LiY₂OsO₆ (P2₁/c) by r²SCAN => Y 4d orbital occupancy per atom 1.2, normalized first moment of the occupied Y 4d projected density of states about the VBM -4.19 eV, Os 5d orbital occupancy per atom 5.3, normalized first moment of the occupied Os 5d projected density of states about the VBM -4.56 eV, O 2p orbital occupancy per atom 4.9, normalized first moment of the occupied O 2p projected density of states about the VBM -3.64 eV
LuMn₂Si₂ (I4/mmm) by r²SCAN => Lu 5d orbital occupancy per atom 2.4, band center ε_5d − EF of occupied Lu states -3.01 eV, Lu 4f orbital occupancy per atom 14, band center ε_4f − EF of occupied Lu states -4.61 eV, Mn 3d orbital occupancy per atom 5.9, band center ε_3d − EF of occupied Mn states -2.15 eV
Ca₂Ga₃Al₄Ge (P-4m2) by r²SCAN => Ge 4s orbital occupancy per atom 1.4, band center ε_4s − EF of occupied Ge states -8.62 eV, Ge 4p orbital occupancy per atom 2.9, band center ε_4p − EF of occupied Ge states -3.82 eV
SrAu4Al (Cmcm) by r²SCAN => Au 5d orbital occupancy per atom 9.7, band center ε_5d − EF of occupied Au states -4.60 eV, Al 3p orbital occupancy per atom 2.5, band center ε_3p − EF of occupied Al states -3.78 eV